Simulation summary

shorted metal-ferroelectric-metal structure of Pca2_1 Hf₀.₅Zr₀.₅O₂(001) with Mo(110) as top and bottom electrodes, 8 cation monolayers of ordered alloy, misfit taken up by straining the bcc Mo, abrupt interfaces, no domain walls, 1/2 ML of N added at the top interface (ML = one per outermost cation), upward polarization referred to cubic fluorite by TASK on r2SCAN+rVV10 geometries (remark: not checked against measurements) -> shift of the top interface's electron barrier from the stoichiometric interface's 0.19 eV
shorted metal-ferroelectric-metal structure of Pca2_1 Hf₀.₅Zr₀.₅O₂(111) with Ru(0001) as top and bottom electrodes, 6 cation planes thick, ordered alloy, hcp Ru strained to fit the film, abrupt single-domain model, polarization counted from cubic fluorite, with Ta in place of all the outermost cations and 1/2 O added for each outermost cation at its top interface, polarized away from the top interface by TASK on r2SCAN+rVV10 geometries (remark: not checked against measurements) -> shift of the top interface's electron barrier from the stoichiometric interface's -0.71 eV
shorted metal-ferroelectric-metal structure of Pca2_1 Hf₀.₅Zr₀.₅O₂(001) with W(110) as top and bottom electrodes, 8 cation planes thick, ordered alloy, bcc W strained to fit the film, abrupt single-domain model, polarization counted from cubic fluorite, with 1/6 O removed for each outermost cation at its top interface, polarized toward the top interface by PBEsol on r2SCAN+rVV10 geometries (remark: not checked against measurements) -> shift of the top interface's electron barrier from the stoichiometric interface's -0.14 eV
(0001)-oriented wurtzite Al₀.₆₇Sc₀.₃₃N between shorted (111)-oriented aluminum electrodes, 8 cation planes thick, ordered alloy with zigzag chains of the rarer cation, fcc Al strained to fit the film, abrupt single-domain model, with 1/3 F added for each outermost cation at its top interface, polarized away from the top interface by TASK on r2SCAN+rVV10 geometries (remark: not checked against measurements; an electrode reconstructed; an electrode reconstructed in the reference capacitor) -> shift of the top interface's electron barrier from the stoichiometric interface's 0.86 eV
a shorted capacitor of polar (Pca21) Hf0.5Zr0.5O2 (001) between Ti-ended TiN(111) electrodes, 8 cation planes thick, ordered alloy, rock-salt TiN strained to fit the film, abrupt single-domain model, polarization counted from cubic fluorite, with 1/6 O removed for each outermost cation at its top interface, polarized away from the top interface by PBEsol on r2SCAN+rVV10 geometries (remark: not checked against measurements; the film became distorted at an interface; the reference film became distorted at an interface) -> shift of the top interface's electron barrier from the stoichiometric interface's -0.04 eV